Calculated properties

With HSE06, we obtain for ordered Sn0.0625Ge0.75Si0.1875 (Pm, #6) a calculated widest DOS gap near the Fermi level EF of 0.652 eV and a calculated energy separation between the highest filled and lowest empty states of 0.652 eV.